## amorphous WO3 with 4.1 OH per nm² (a model of tungsten's native oxide) versus methylated amorphous SiO2 (a model of SiOCH), with 2.8 Si-CH3 and 1.4 OH per nm², initial uptake of bis(ethylcyclopentadienyl)ruthenium after the inhibitor (dimethylamino)trimethylsilane (100 Pa; a layer with a one-molecule gap in each cell wherever it stays, which leaves SiOCH with none), precursor at 10 Pa
transition-state theory on optB88-vdW//r²SCAN+rVV10 (no better than guessing on published processes) results
remark: r2SCAN+rVV10 missed its lab check on sticking probabilities; first steps on ideal surfaces, not a film's selectivity; one patch of a glass that a learned potential made; the slab may have a lower form; this approach missed its lab check on selectivity; uptake on SiOCH may be too high; uptake on oxidised W may be too low
log₁₀(r(oxidised W)/r(SiOCH)), T = 250 °C: -6.6
log₁₀(r(oxidised W)/r(SiOCH)), T = 350 °C: -6.4